DFT results

compound  space group  theory  result
Ag2ZnSiS4  Pc  the study of doping limits (r2SCAN, against HSE06's band edges)  n-type doping limit below the CBM 1.17 eV; E_pin(p-type) − E_VBM 0.30 eV; lower of the two doping limits, each measured into the gap from its band edge 0.30 eV
Sr3Al3N5  P-1  the study of doping limits (r2SCAN, against HSE06's band edges)  n-type doping limit below the CBM 0.05 eV; E_pin(p-type) − E_VBM 0.45 eV
ZnCdSeS  R3m, rhombohedral  the study of doping limits (r2SCAN, against HSE06's band edges)  n-type doping limit below the CBM -0.50 eV; E_pin(p-type) − E_VBM -0.39 eV
GaCu2BSe4  I-4, tetragonal  the study of doping limits (r2SCAN, against HSE06's band edges)  n-type doping limit below the CBM 1.42 eV; E_pin(p-type) − E_VBM -0.45 eV
CuGeAsS  R3m, rhombohedral  the study of doping limits (r2SCAN+rVV10, against HSE06's band edges)  n-type doping limit below the CBM -0.40 eV; E_pin(p-type) − E_VBM -0.79 eV
Zr2Cs3I9  P63/mmc, hexagonal  the study of doping limits (r2SCAN+rVV10, against HSE06's band edges)  n-type doping limit below the CBM -0.323 eV; E_pin(p-type) − E_VBM -0.33 eV
ordered Ga0.5Al0.5N  P3m1, trigonal  the study of doping limits (r2SCAN, against HSE06's band edges)  n-type doping limit below the CBM -0.47 eV; E_pin(p-type) − E_VBM 0.30 eV
wurtz-stannite CdAg2SiS4  -  the study of doping limits (r2SCAN+rVV10, against HSE06's band edges)  n-type doping limit below the CBM 0.99 eV; E_pin(p-type) − E_VBM 0.17 eV; lower of the two doping limits, each measured into the gap from its band edge 0.17 eV
T2-MgAl2C2  P-3m1  the study of doping limits (r2SCAN, against HSE06's band edges)  n-type doping limit below the CBM 0.24 eV; E_pin(p-type) − E_VBM -0.02 eV
chalcopyrite AgGaSe2  I-42d  the study of doping limits (r2SCAN, against HSE06's band edges)  n-type doping limit below the CBM 0.26 eV; E_pin(p-type) − E_VBM -0.25 eV; lower of the two doping limits, each measured into the gap from its band edge -0.25 eV
InCd2CuS4  I-42m, tetragonal  the study of doping limits (r2SCAN, against HSE06's band edges)  n-type doping limit below the CBM -0.06 eV; E_pin(p-type) − E_VBM 0.57 eV
InNaSe2  R-3m, rhombohedral  the study of doping limits (r2SCAN+rVV10, against HSE06's band edges)  n-type doping limit below the CBM -0.16 eV; E_pin(p-type) − E_VBM 0.27 eV
Ba2Sb2O7  Imma, orthorhombic  the study of doping limits (r2SCAN, against HSE06's band edges)  n-type doping limit below the CBM -0.69 eV; E_pin(p-type) − E_VBM 0.95 eV
MoTe2  P63/mmc  the study of doping limits (r2SCAN+rVV10, against HSE06's band edges)  n-type doping limit below the CBM -0.86 eV; E_pin(p-type) − E_VBM -1.19 eV
Al2Te5  C2/m, monoclinic  the study of doping limits (r2SCAN+rVV10, against HSE06's band edges)  n-type doping limit below the CBM 0.354 eV; E_pin(p-type) − E_VBM -0.24 eV
PrSF  P4/nmm, tetragonal  the study of doping limits (r2SCAN+rVV10, against HSE06's band edges)  n-type doping limit below the CBM -1.29 eV; E_pin(p-type) − E_VBM -0.07 eV; higher of the two doping limits, each measured into the gap from its band edge -0.07 eV
CuYBaS3  Cmcm, orthorhombic  the study of doping limits (r2SCAN+rVV10, against HSE06's band edges)  n-type doping limit below the CBM 0.32 eV; E_pin(p-type) − E_VBM -0.37 eV
Sm2C3N6  C2/m, monoclinic  the study of doping limits (r2SCAN+rVV10, against HSE06's band edges)  n-type doping limit below the CBM -0.41 eV; E_pin(p-type) − E_VBM 1.04 eV; higher of the two doping limits, each measured into the gap from its band edge 1.04 eV
SnAl2CdAs4  I-42m, tetragonal  the study of doping limits (r2SCAN, against HSE06's band edges)  n-type doping limit below the CBM 0.27 eV; E_pin(p-type) − E_VBM 0.32 eV
Cs2Se3  Cmc21, orthorhombic  the study of doping limits (r2SCAN+rVV10, against HSE06's band edges)  n-type doping limit below the CBM -0.25 eV; E_pin(p-type) − E_VBM -0.55 eV
SnAu2Cs2S4  Fddd, orthorhombic  the study of doping limits (r2SCAN+rVV10, against HSE06's band edges)  n-type doping limit below the CBM 0.60 eV; E_pin(p-type) − E_VBM 0.40 eV; higher of the two doping limits, each measured into the gap from its band edge 0.60 eV
SnHgK2Te4  I-42m, tetragonal  the study of doping limits (r2SCAN+rVV10, against HSE06's band edges)  n-type doping limit below the CBM -0.51 eV
ordered Cd0.2Zn0.8Se  I-4m2, tetragonal  the study of doping limits (r2SCAN, against HSE06's band edges)  n-type doping limit below the CBM -0.22 eV; E_pin(p-type) − E_VBM -0.38 eV
Bi4Te5S  Cm  the study of doping limits (r2SCAN+rVV10, against HSE06's band edges)  n-type doping limit below the CBM 0.04 eV; E_pin(p-type) − E_VBM -0.07 eV
ordered Hg0.75Zn0.25Te  I-42m, tetragonal  the study of doping limits (r2SCAN, against HSE06's band edges)  n-type doping limit below the CBM -0.50 eV; E_pin(p-type) − E_VBM -0.39 eV
BaSi2-type strontium digermanide  -  the study of doping limits (r2SCAN, against HSE06's band edges)  n-type doping limit below the CBM -0.606 eV
potassium monophosphide (KP)  P212121, orthorhombic  the study of doping limits (r2SCAN+rVV10, against HSE06's band edges)  n-type doping limit below the CBM 0.281 eV; E_pin(p-type) − E_VBM -0.63 eV
Ca3NF3  Pm-3m, cubic  the study of doping limits (r2SCAN, against HSE06's band edges)  n-type doping limit below the CBM 0.13 eV; E_pin(p-type) − E_VBM 0.71 eV; lower of the two doping limits, each measured into the gap from its band edge 0.13 eV
dilithium oxalate (Li2C2O4)  P21/c, monoclinic  the study of doping limits (r2SCAN, against HSE06's band edges)  n-type doping limit below the CBM 1.39 eV; E_pin(p-type) − E_VBM 1.86 eV
pyrochlore scandium pyrosilicate  -  the study of doping limits (r2SCAN, against HSE06's band edges)  n-type doping limit below the CBM 1.049 eV; E_pin(p-type) − E_VBM 1.21 eV
inverse spinel dizinc stannate  Imma, orthorhombic  the study of doping limits (r2SCAN, against HSE06's band edges)  n-type doping limit below the CBM -0.627 eV; E_pin(p-type) − E_VBM 1.31 eV
Mg2SrN2  P-3m1, trigonal  the study of doping limits (r2SCAN, against HSE06's band edges)  n-type doping limit below the CBM 0.22 eV; E_pin(p-type) − E_VBM 0.43 eV; lower of the two doping limits, each measured into the gap from its band edge 0.22 eV